Simulation summary

LDA on r2SCAN+rVV10 geometries gives a t-HfO₂ (101) slab in vacuum (P42/nmc, 8 cation layers) (bare slab, lateral cell dimensions optimized, areas based on the original cut, indices in the 3.6 × 3.6 × 5.2 Å basis) (remark: not checked against measurements; the film left that phase as it relaxed, and what it became depends on the search) a surface excess energy per unit area relative to the parent crystal, averaged over both sides of 0.955 J/m^2, a ΔE vs. bulk monoclinic (P21/c) of 281.1 meV per cation and an absolute value of the vacuum-level discontinuity across the film of 0.00 eV.